DFT results

Task: estimate the r2SCAN on HSE06 geometries result for Cu on In's site in bixbyite In2O3 (space group Ia-3) (charge -1, spin 1/2, on the In site with 6 O at a mean 2.19 Å, about C2 symmetry, nucleus: In with 6 O at 2.13 to 2.23 Å, 3.72 Å from the atom with the most spin, mean of 2 alike) (remark: the isotropic part lacks core polarization).
Answer: Fermi contact hyperfine parameter a of ¹¹⁵In -6.56 MHz and axial component of the ¹¹⁵In hyperfine tensor, (A∥ − a_iso)/2 1.31 MHz

Task: estimate the DD-PBE0 on HSE06 geometries result for Mg on Zn's site next to interstitial O in InGaZnO4 (space group P2/m) (Ga and Zn ordered in rows, charge +1, spin 1/2, about Cs symmetry, nucleus: In with 6 O at 2.08 to 2.24 Å, 2.23 Å from the atom with the most spin, mean of 2 alike) (remark: the isotropic part lacks core polarization).
Answer: Fermi contact hyperfine parameter a of ¹¹⁵In -25.1 MHz and axial component of the ¹¹⁵In hyperfine tensor, (A∥ − a_iso)/2 -0.74 MHz

Task: estimate the r2SCAN on HSE06 geometries result for In_i in InP (charge +2, spin 1/2, about Td symmetry, nucleus: In with 4 P at 2.62 Å and 6 In at 3.14 Å, part of the defect and with the most spin) (remark: the isotropic part lacks core polarization; in a test radical the isotropic part was over 25% off the all-electron value).
Answer: Fermi contact hyperfine parameter a of ¹¹⁵In 6744 MHz and axial component of the ¹¹⁵In hyperfine tensor, (A∥ − a_iso)/2 0.00 MHz